r²SCAN+rVV10 gives a-Si-Al-B-O-N (cation ratio Si:Al:B = 56:22:22, N/(N+O) = 0.22) (remark: a learned potential made the glass) a cv (harmonic, 100 K) of 0.249 J/g·K, a cv (harmonic, 150 K) of 0.407 J/g·K, a cv (harmonic, 200 K) of 0.545 J/g·K, a cv (harmonic, 250 K) of 0.663 J/g·K, a cv (harmonic, 300 K) of 0.763 J/g·K and a cv (harmonic, 400 K) of 0.916 J/g·K.

r²SCAN+rVV10 predicts that amorphous Nb92La8 oxide (remark: a learned potential made the glass) has a cv (harmonic, 500 K) of 0.557 J/g·K and a cv (harmonic, 600 K) of 0.577 J/g·K.

r²SCAN+rVV10 predicts that amorphous Si0.5P0.3K0.2O1.85 (remark: a learned potential made the glass) has a cv (harmonic, 500 K) of 0.931 J/g·K and a cv (harmonic, 600 K) of 0.988 J/g·K.

r²SCAN+rVV10 gives amorphous aluminum scandium oxynitride (Al0.85Sc0.15O0.6N0.6) (remark: a learned potential made the glass) a cv (harmonic, 100 K) of 0.207 J/g·K, a cv (harmonic, 150 K) of 0.374 J/g·K, a cv (harmonic, 200 K) of 0.525 J/g·K, a cv (harmonic, 250 K) of 0.649 J/g·K, a cv (harmonic, 300 K) of 0.746 J/g·K and a cv (harmonic, 400 K) of 0.880 J/g·K.

r²SCAN+rVV10 predicts that amorphous Zr0.46Zn0.3Hf0.14Ta0.1O1.75 (remark: a learned potential made the glass) has a cv (harmonic, 100 K) of 0.168 J/g·K, a cv (harmonic, 150 K) of 0.252 J/g·K, a cv (harmonic, 200 K) of 0.316 J/g·K, a cv (harmonic, 250 K) of 0.363 J/g·K, a cv (harmonic, 300 K) of 0.398 J/g·K and a cv (harmonic, 400 K) of 0.441 J/g·K.

r²SCAN+rVV10 gives amorphous Sb25Ge10Se55Te10 (remark: a learned potential made the glass) a cv (harmonic, 100 K) of 0.198 J/g·K, a cv (harmonic, 150 K) of 0.229 J/g·K, a cv (harmonic, 200 K) of 0.243 J/g·K, a cv (harmonic, 250 K) of 0.251 J/g·K, a cv (harmonic, 300 K) of 0.255 J/g·K and a cv (harmonic, 400 K) of 0.260 J/g·K.

r²SCAN+rVV10 predicts that amorphous Si86N14 at 2.564 g/cm³ (remark: a learned potential made the glass) has a cv (harmonic, 100 K) of 0.271 J/g·K, a cv (harmonic, 150 K) of 0.434 J/g·K, a cv (harmonic, 200 K) of 0.561 J/g·K, a cv (harmonic, 250 K) of 0.652 J/g·K, a cv (harmonic, 300 K) of 0.718 J/g·K and a cv (harmonic, 400 K) of 0.802 J/g·K.

r²SCAN+rVV10 predicts that amorphous Si85B15 at 2.456 g/cm³ (remark: a learned potential made the glass) has a cv (harmonic, 500 K) of 0.883 J/g·K and a cv (harmonic, 600 K) of 0.910 J/g·K.